Crystal & Space group & Case & Theory & Remark & Result & measured \\
\hline
orthorhombic B$_{4}$P$_{2}$AsSb & #38 & - & r²SCAN & without LO-TO splitting & highest zone-center phonon 759 cm⁻¹ & - \\
InGaS2 & R3m & +1% uniaxial strain along [0001], other dimensions held & HSE06+D3(BJ) & without LO-TO splitting & highest zone-center phonon 350 cm⁻¹ & - \\
rock-salt InSe & Fm-3m & +3% uniaxial strain along [001] & HSE & - & calculated band gap 0.00 eV & unstrained InSe (phase not stated): band gap 1.2 eV (approximate) \\
HfZrTiS6 & R3, rhombohedral & - & HSE06+D3(BJ) & - & electron effective mass 0.60 electron masses & - \\
tetragonal CuHf$_{2}$Bi$_{3}$ & #115 & - & vdW-DF-cx & - & lowest optical phonon at the zone centre (negative if imaginary) 25.09 cm⁻¹ & - \\
monoclinic SiBr$_{2}$Cl & #12 & - & BEEF-vdW & - & volume 36.2 Å³ per atom & - \\
rhombohedral Al$_{7}$P$_{5}$Sb$_{2}$ & #160 & - & PET-OMat-S (machine-learned potential) & - & lowest optical phonon at the zone centre (negative if imaginary) 37.16 cm⁻¹; mean lattice thermal conductivity at 300 K 22.36 W/(m K); lattice thermal conductivity across the c axis at 300 K 27.77 W/(m K); lattice thermal conductivity along the c axis at 300 K 11.54 W/(m K); mean lattice thermal conductivity at 300 K with a single isotope of each element 22.52 W/(m K) & - \\
vanadium aluminium carbide MAX phase & #194 & under uniaxial strain of -2% in the [11-20] direction & PET-MAD-S 1.6 (machine-learned potential) & - & energy relative to the unstrained cell 4.666 meV/atom; uniaxial stress, positive in tension -6.424 GPa & - \\
tetragonal Sr$_{3}$PbTe$_{4}$ & #123 & - & HSE & doubtful: it includes the strain energy of another functional's geometry & formation energy -1.58 eV per atom & - \\
tetragonal KSe$_{8}$ & #139 & - & MACE-MPA-0 (machine-learned potential) & - & lowest optical phonon at the zone centre (negative if imaginary) -30.06 cm⁻¹ & - \\
Mg2Bi2O7 & C2/m & - & GGA-PBEsol & doubtful & hole mass (harmonic mean over directions) 1.475 m_e & - \\
tetragonal Sr$_{2}$Cu$_{2}$MgO$_{2}$Se$_{2}$ & #139 & - & r²SCAN+D3(BJ)-ATM & - & formation energy -1.91 eV per atom & - \\
trigonal CaCo$_{2}$O$_{6}$ & #162 & under uniaxial strain of +1.5% in the [11-20] direction & GGA-PBEsol & - & magnetic moment 0.44 μB per atom & - \\
tetragonal LN (LiNbO$_{3}$) & #99 & - & GGA-PBEsol & - & lowest optical phonon at the zone centre (negative if imaginary) 167.5 cm⁻¹ & - \\
SnHfO3 & Pm-3m & - & MACE-MPA-0 (machine-learned potential) & - & formation energy -2.59 eV per atom & - \\
trigonal ZnAl$_{2}$SnO$_{6}$ & #164 & - & MACE-MPA-0+D3(BJ) (machine-learned potential) & - & formation energy -2.33 eV per atom & - \\